Calculated properties

- TaC (tantalum carbide) in Fm-3m, #225, isolated [100] nanowire with a diameter of 1.01 nm, made, 32 atoms per repeat, as Ta16C16, 300 K, current along the wire: RPBE on rescaled r2SCAN geometries (remark: not checked against measurements) ballistic conductance for a Fermi level shift of -0.2 eV 8.77 G₀, ballistic conductance for a Fermi level shift of -0.1 eV 9.47 G₀, ballistic conductance for a Fermi level shift of +0.1 eV 9.98 G₀, ballistic conductance for a Fermi level shift of +0.2 eV 9.59 G₀
- reaction RuCp2* → Ru(cyclo[CCHCHCHCH])(Cp)* + H* on Ru(10-15) precovered with 8.9 O per nm², 1.69 nm² cell: harmonic transition-state theory on RPBE//rev-vdW-DF2 (remark: the layer has a lower arrangement that the search missed; the layer rearranges into a higher form than its reference, and a lower one may exist; the search may have missed a lower arrangement of the layer; may be too fast, as any rise to the separated fragments isn't counted) log10(sr) at 300 °C, with sr the reactive sticking coefficient without blocking by the layer -20.3
- gaseous SnMeEt, name: ethyl(methyl)tin: G0W0@ωB97X-D3(BJ)//ωB97X-D3(BJ) (remark: not checked against measurements) negative of the energy of occupied level 8 relative to vacuum, counted from the highest, degenerate levels grouped 19.9 eV, negative of the energy of occupied level 9 relative to vacuum, counted from the highest, degenerate levels grouped 21.9 eV, negative of the energy of occupied level 10 relative to vacuum, counted from the highest, degenerate levels grouped 23.8 eV
- beta-silicon nitride, Mg_Si-Hf_Si associate, charge -1, spin 1/2, about Cs symmetry, nucleus: Si with 4 N at 1.64 to 1.77 Å, 3.43 Å from the atom with the most spin, mean of 2 alike: DFT-HSE06 (remark: the isotropic part lacks core polarization) weakest principal silicon-29 hyperfine coupling 2.64 MHz, intermediate-magnitude principal value of the ²⁹Si hyperfine tensor 4.03 MHz, silicon-29 hyperfine interaction along the principal axis of strongest coupling 4.17 MHz
- the gas-phase ligand exchange TiHBr3 + SiH4 → TiH2Br2 + SiH3Br: transition-state theory with Eckart tunneling on PBE0-D3(BJ)//ωB97X-D3(BJ) (remark: not checked against measurements) decadic logarithm of the reaction rate constant in cm³ per molecule per second at 100 °C in the high-pressure limit -24.8, decadic logarithm of the reaction rate constant in cm³ per molecule per second at 200 °C in the high-pressure limit -22.1, decadic logarithm of the reaction rate constant in cm³ per molecule per second at 300 °C in the high-pressure limit -20.4, decadic logarithm of the reaction rate constant in cm³ per molecule per second at 400 °C in the high-pressure limit -19.3
- interstitial F beneath the Ni-terminated (100) surface of δ-Ni2Si, axes b < a < c, 1.9 F atoms/nm², most stable site up to 2.15 Å deep: rev-vdW-DF2 F z-coordinate relative to the top atoms of the clean slab (positive towards vacuum) -1.67 Å, nearest-neighbor F–Si distance 1.84 Å, nearest-neighbor F–Ni distance 2.12 Å, q_Bader(F) -0.86 e
- m-hafnium oxide, S_O-S_O associate, charge +1, spin 1/2, on the O site with 3 Hf at a mean 2.08 Å and the O site with 3 Hf at a mean 2.08 Å, about C1 symmetry, nucleus: O with 4 Hf at 2.14 to 2.26 Å, 2.97 Å from the atom with the most spin: PBEsol on HSE06 geometries (remark: this charge is never the stable one; the sign means little, as η is near 1) ¹⁷O NQCC -0.59 MHz
- ordered Hf0.5Zr0.5O2 in Pc, #7, W_Hf-Al_Zr associate, polar orthorhombic phase, Hf and Zr in alternate (001) planes, charge +1, atom: Al with 6 O at 1.90 to 2.10 Å, part of the defect: r2SCAN ΔSCF (remark: such values missed their lab check, which had only other elements) Al 2p XPS chemical shift vs. Al on the Hf site (q = -1) 0.09 eV, initial-state component of the Al 2p XPS chemical shift, referenced to aluminum substituting for hafnium in the -1 charge state 0.07 eV, core-hole screening contribution to the Al 2p binding-energy shift with respect to substitutional Al_Hf with charge -1 0.02 eV
- wurtzite AlN in P63mc, C on N's site next to Zr on Al's site, charge -1, spin 1/2, about Cs symmetry, nucleus: Al with 1 C at 1.91 Å and 3 N at 1.91 to 1.93 Å, 3.29 Å from the atom with the most spin: r2SCAN on HSE06 geometries (remark: rough, as it's sensitive to the k-mesh; the isotropic part lacks core polarization) isotropic ²⁷Al HFCC 23.2 MHz, ²⁷Al anisotropic hyperfine constant b (A∥ = a + 2b) 1.70 MHz
- wurtzite BeO in P63mc, interstitial H, charge +1: HSE06 (partly with r2SCAN force constants) + T-matrix (remark: not checked against measurements; the defect's scattering is probably a little low; a charged defect's resonance can depend on the cell's size; rough, as an atom is too loosely held to be harmonic) frequency of the lowest phonon-scattering resonance, sharp or broad, determined from scattering phase shifts 4.5 THz
- substrate-free Hf0.5Zr0.5O2 film 6 cation layers thick, cut parallel to the (-111) plane of the monoclinic P21/c crystal, Hf and Zr in alternate planes, bare, doped with 2 Lu for Hf and 1 O vacancy per 44 Å² cell, dopants in the second cation layer: one-shot HSE06 on r2SCAN+rVV10 orbitals and geometries (remark: not checked against measurements; includes a move of the O vacancy to the surface; the k-mesh can miss a band edge; 4f levels left out) depth of the valence band maximum below the vacuum level of the face near the dopants 6.81 eV, ionization energy at the surface far from the dopants 7.57 eV, electron affinity Eea of the film face nearer the dopant atoms 1.71 eV, electron affinity χ on the far side of the film 2.47 eV, calculated energy band gap (counting any surface states) 5.10 eV
- pristine Rh(111), ordered monolayer of the phosphonic acid C4H11O3P (R-PO(OH)2 → RPO3* + H2, R = butyl), 4.6 molecules per nm², 2 per cell: r2SCAN+rVV10 on rev-vdW-DF2 geometries (remark: not checked against measurements) ΔE_rxn per molecule (vs uncoated surface + gas, negative if favourable) -1.29 eV, φ (uncoated substrate) 5.25 eV
- α-cristobalite SiO2(101) surface with 4.9 single silanol groups/nm², reaction O-WF5* + glycol → O-WF4(OCH2CH2OH)* + HF (co-reactant's ligand exchange; following O-H* + WF6 → O-WF5* + HF; the grafted W is bonded to one O of the surface), 1.63 nm² cell: transition-state theory on r2SCAN+rVV10 (remark: this method missed its lab check on barriers) log_10 r for barrier crossing from the gas phase (r in s⁻¹ per unoccupied site, p = 1 Torr, T = 200 °C) 2.4, log_10 r for barrier crossing from the gas phase (r in s⁻¹ per unoccupied site, p = 1 Torr, T = 300 °C) 1.6, log_10 r for barrier crossing from the gas phase (r in s⁻¹ per unoccupied site, p = 1 Torr, T = 400 °C) 1.0, base-10 logarithm of the forward reaction rate constant (s⁻¹) from the adsorbed complex at 100 °C 2.4, base-10 logarithm of the forward reaction rate constant (s⁻¹) from the adsorbed complex at 200 °C 4.1, base-10 logarithm of the forward reaction rate constant (s⁻¹) from the adsorbed complex at 300 °C 5.1
- zinc-blende GaAs in F-43m, Zn on Ga's site next to a vacancy of As, net spin 1 μB at charge -1 and 0 μB at charge -2: HISS (remark: one charge is never the lowest (negative U); the carrier moves to other atoms on the way, and a lower barrier may exist; one vibration describes it poorly; such barriers missed their lab check, and real ones can be far lower) nonradiative hole capture barrier in the Marcus approximation, charge state -2 before capture 0.24 eV
- one H2 molecule on free-standing pristine monolayer 1H-MoTe2: r2SCAN+rVV10 (remark: r2SCAN+rVV10 missed its lab check on the few such cases measured) physisorption energy E_phys (negative if exothermic) -0.029 eV
- zinc-blende Si0.5Ge0.5, V_Si-P_Si associate, an ordered alloy, net spin 0 μB at charge +1 and 1 μB at charge 0: DFT-r2SCAN (remark: the same atoms are lower as another defect; the spin is unsure; such energies were too low in their lab check) vertical photoluminescence energy for electron capture at charge +1 0.69 eV, vertical absorption energy for exciting a valence band electron to the defect at charge +1 0.09 eV
- Si2N2O in Cmc21, Ni on Si's site, charge -2, spin 1, about C1 symmetry, nucleus: Si with 1 O at 1.65 Å and 3 N at 1.65 to 1.75 Å, 3.04 Å from the atom with the most spin: r2SCAN on HSE06 geometries (remark: the isotropic part lacks core polarization) A_iso(²⁹Si) 2.18 MHz, axial component b of the ²⁹Si hyperfine tensor (A∥ = a + 2b) 0.46 MHz
- amorphous In-Ga oxide (In:Ga = 1:2), O atom (bonded to 2 In and 1 Ga; 2.61 Å from the defect) at an O vacancy with one H 4.3 Å away (charge +1; as H on metal; the missing O was bonded to 1 In and 2 Ga; the metals nearest to the vacant site are Ga at 1.9 Å, In at 2.0 Å, Ga at 2.3 Å, In at 2.9 Å and Ga at 3.5 Å): HSE06 on r2SCAN geometries (remark: such values missed their lab check; a learned potential made the glass) ¹⁷O quadrupole coupling constant (C_Q) 4.37 MHz
- an O vacancy holding one H in amorphous In-W-Zn oxide (In:W:Zn = 3:1:2): HISS (remark: a learned potential made the glass; not checked against measurements) σ_sites of the minimum single-hop barrier for H moving from a metal to a hydroxyl, q = +1 0.28 eV, σ(Ea,min) over sites for a single metal-to-metal H hop, q = +1 0.45 eV
- hydroxylated α-Al2O3(0001), with 15.3 bridging OH per nm², band of the antisymmetric C-H stretch of CH3 bonded to C (mixed with the antisymmetric C-H stretch of CH2 bonded to C and Zn; 2 modes per cell) at the reacting site after the step O-SiMe3* + ZnEt2 → O-ZnEt* + SiMe3Et (earlier: SiMe3(NMe2) binds at O-H and loses NMe2 as HNMe2), 1.4 nm² cell: r2SCAN+rVV10 (remark: such values missed their lab check in r2SCAN+rVV10; the product may have lower forms) ω_harm (intensity-weighted mean) 3034 1/cm, anharmonic wavenumber estimated from a Morse potential 2902 1/cm, harmonic wavenumber with deuterium substituted for hydrogen 2245 1/cm
- 2H-MoSe2 in P63/mmc, interstitial Cr, with the pure elements as reservoirs: DFT-HSE06 (remark: a lower state may be missing; a hybrid suits this metal reservoir poorly; not checked against measurements) formation energy with the Fermi level at midgap 1.31 eV, favoured charge state with the Fermi energy at the middle of the band gap 1 e, defect formation energy at the valence band maximum (q = +2) 0.37 eV, defect formation energy at the valence band maximum (q = +1) 0.60 eV, defect formation energy at the valence band maximum (q = 0) 1.76 eV
- first transition state in the aqueous cleavage of the Si-O bond of Si(C2H5)(CH3)2-OSiH3 (a cluster model of a silylated oxide or low-k film) by F⁻, 3 further explicit waters, etchant at 1 mol/L, associative path; at this point: Si-F forms: B3LYP-D4/C-PCM d(Si–O) for the bond to the leaving group 1.771 Å, magnitude of the imaginary vibrational frequency 114 1/cm, silicon–fluorine separation along the forming bond 2.324 Å, angle between the forming bond and the leaving-group bond 173 degrees
- reaction SiH3CH3* → SiH2CH3* + H* on Si-terminated NbSi2(10-12) precovered with 7.8 CH3O per nm², 1.53 nm² cell: r2SCAN+rVV10//rev-vdW-DF2 (remark: not checked against measurements; the surface itself rearranges; an adsorbed state may be short-lived) reaction energy with each species adsorbed separately 0.36 eV
- Ru impurity at the coincidence interface of (111)-oriented Rh and (0001)-oriented Ti, one solute atom per 1.00 nm², matched at 16:13 surface cells, rotated by 13.9°, Ti strained by 1.6% and 1.6%: RPBE (remark: not checked against measurements; an idealized interface, with no sites tried inside the Ti; a lower structure may exist) solute segregation energy to the lowest-energy site from a substitutional site in bulk Rh (negative if bound) 0.11 eV